First-principles data

Within PET-OMAD-S (machine-learned potential), Au2CuIn (I4/mmm) is found to have a B0 of 123 GPa.
Within DFT (PBEsol), Fe4Co3Pd (I4/mmm) is found to have a B0 of 210 GPa.
rhombohedral CoRhF₆ (R3̄) was studied in DFT (PBEsol), where its B0 equals 42 GPa.
Within DFT (PBEsol), trigonal Ni₂In₂Bi (P3m1) is found to have a B0 of 87 GPa.
Within PET-OMat-S (machine-learned potential), monoclinic Ni₂Cu₄Sn₇Sb (Pm) is found to have a B0 of 79 GPa.
Ni2CuSn4 (R-3m) was studied in PET-OMat-S (machine-learned potential), where its B0 equals 86 GPa.
Within DFT (PBEsol), tetragonal Sr₄SbAsBr₂ (I4̄m2) is found to have a B0 of 29 GPa.
La2Ir2AlGa2 (Cm) was studied in r2SCAN meta-GGA, where its B0 equals 106 GPa.
Within DFT (PBEsol), tetragonal Sr₂NbO₄ (I4/mmm) is found to have a B0 of 140 GPa.
Within DFT (PBEsol), tetragonal RhNiCu₂ (I4̄m2) is found to have a B0 of 209 GPa.
Within PET-OMAD-S (machine-learned potential), ZrNb2VN4 (Pmm2) is found to have a B0 of 283 GPa.
orthorhombic BaIrAl₂In₂ (Pmc2₁) was studied in DFT (PBEsol), where its B0 equals 62 GPa.
hexagonal Hf₄ZnAlN₂ (P6̄m2) was studied in PET-OMat-S (machine-learned potential), where its B0 equals 140 GPa.
Within EAM (force field), Ti10PdPt (C2/m) is found to have a B0 of 129 GPa.
Within DFT (PBEsol), tetragonal Nb₈CN₄ (P4/mmm) is found to have a B0 of 278 GPa.
Mo5Ir4Rh (P4/mmm) was studied in PET-OMAD-S (machine-learned potential), where its B0 equals 291 GPa.